Calculated properties

Calculations on the etch step HBr(g) → Br (on 4 Nb) + H (on 3 Nb) (HBr breaking its H-Br bond) on pristine Nb(110) surface (1.23 nm² cell) with r²SCAN+rVV10 yield a ZPE correction to the reaction energy (separated reactants → product) of 0.04 eV.
Calculations on the reaction Ru(tmm)(CO)3 → Ru(tmm)(CO)2* + CO* (Ru(tmm)(CO)3 = tricarbonyl(trimethylenemethane)ruthenium) at a full inhibitor layer of 1,2,4-triazole (bound by triazole → C2H3N3*; 3.8 per nm²) on pristine Ru(0001) (1.57 nm² cell, gas at 10 Pa) with transition-state theory on r²SCAN+rVV10 (remark: not checked against measurements; an unconfirmed saddle; the inhibitors move aside, over an unknown barrier; with estimated vibrations) yield an Arrhenius activation energy at 250 °C, relative to the adsorbed state of 0.71 eV, a log10 of the attempt frequency for reaction from the adsorbed state in s⁻¹ at 250 °C of 12.5, a log10 of the rate constant from the adsorbed state in s⁻¹ at 250 °C of 5.6, a common logarithm of the rate coefficient for the reverse process (per second) at 250 °C of 0.5 and a lg(rf / s⁻¹) per site, reverse reaction excluded, T = 250 °C of -1.8.
With ωB97M-V//ωB97X-D3(BJ), we obtain for the gas-phase ion-pair formation e⁻ + BMe(OtBu) → BMe⁺ + OtBu⁻ + e⁻ (remark: not checked against measurements) a thermodynamic threshold energy at 0 K of 11.64 eV.
With r²SCAN+rVV10, we obtain for the reaction O(surface) + 2 HCl(g) → 2 Cl(surface) + H2O(g) on initially bare amorphous HfO2, after replacing 2.5 O per nm² by 2 Cl each (1.20 nm² cell) (remark: not checked against measurements; a rebuilt layer, which a real surface needn't reach; one patch of a glass that a learned potential made) a mean ΔE_rxn from zero up to this coverage of -2.06 eV and an incremental reaction energy, averaged from 0.8 per nm² up to this coverage of -1.66 eV.
Calculations on an O vacancy near the interface of amorphous HfO2 on amorphous Al2O3 (0.1 Å into the amorphous Al2O3 from interface 1, total charge +2, reaction: H in the O vacancy + H on a nearby anion → the vacancy + H2) with r²SCAN + harmonic transition-state theory (remark: one path at one site in one model; more than one step, with one saddle converged; only H's modes are counted, with one too many at the saddle; no tunnelling; not checked against measurements) yield a ratio of forward rate constants for H and D, kf(H)/kf(D), at 125 °C of 1.3, a ratio of forward rate constants for H and D, kf(H)/kf(D), at 400 °C of 1.1, a hydrogen/deuterium rate ratio of the back reaction at 125 °C of 0.9 and a hydrogen/deuterium rate ratio of the back reaction at 400 °C of 1.0.
Calculations on the reaction [C2H3O2]* + Ru(cymene)(chd) → [C2H3O2]Ru(cymene)* + chd (Ru(cymene)(chd) = (1,3-cyclohexadiene)(p-cymene)ruthenium) at a full inhibitor layer of acetic acid (bound by AcOH + OH* → C2H3O2* + H2O; 3.4 per nm²), less one molecule per cell, on amorphous SiO2 with 4.1 OH per nm² (1.45 nm² cell) with HSE06-D3(BJ)//r²SCAN+rVV10 (remark: not checked against measurements; one patch of a glass that a learned potential made; the slab has a lower form) yield a reaction energy from the separated reactants to the separated products of 1.78 eV.
With ωB97M-V//ωB97X-D3(BJ), we obtain for the gas-phase dissociation Ta(NMe2)4 → Ta(NMe2)3 + NMe2 (remark: not checked against measurements) a bond strength (BDE, 0 K) of 3.62 eV.
Calculations on adsorbed H2O2 on an isolated S-deficient MoS2 monolayer, one out of every 16 upper-face S atoms being absent (coverage 0.72 per nm², intact) with RPBE-D3//r²SCAN+rVV10 (remark: not checked against measurements; at best metastable, as a reacted form is lower in r2SCAN+rVV10) yield a ΔE_ads (negative means binding) of -0.26 eV.
Calculations on the gas-phase dissociation GeMe(NMe2)⁺ → GeMe + NMe2⁺ with ωB97M-V//ωB97X-D3(BJ) (remark: not checked against measurements; a ground state's spin is unsure; the ion is taken intact, though it has a lower isomer) yield a 0 K dissociation energy of 4.20 eV.
Calculations on the dissociative (e,2e) reaction of gas-phase SiFBrI2 leading to neutral SiBrI2 and the F⁺ ion with PBE0-D3(BJ)//ωB97X-D3(BJ) (remark: not checked against measurements) yield a thermodynamic threshold energy at 0 K of 23.38 eV.
Calculations on the gas-phase reaction Al(Me-amd)(CH3)2 → Al(CH3)2 + Me-amd (Me-amd: N,N'-dimethylacetamidinate) with a collision-limit estimate on ωB97M(2)//PBE0-D3(BJ) with Lindemann falloff (remark: not checked against measurements) yield a log10 of the upper limit to the rate constant in s⁻¹ at 300 °C in 100 Pa of N2 of -26.3.
Calculations on the surface reaction IrO3_ads → IrO2_ads + O_ads on single-crystal Ir(111) with harmonic transition-state theory on optB88-vdW//rev-vdW-DF2 (remark: the same calculation in rev-vdW-DF2 missed its lab check on barriers) yield a decadic logarithm of the forward rate coefficient in s⁻¹ at 200 °C of 9.4, a decadic logarithm of the forward rate coefficient in s⁻¹ at 300 °C of 9.9, a decadic logarithm of the forward rate coefficient in s⁻¹ at 400 °C of 10.3 and a lg(k_rev/s⁻¹) at 300 °C, site-normalised, unit coverages of 2.7.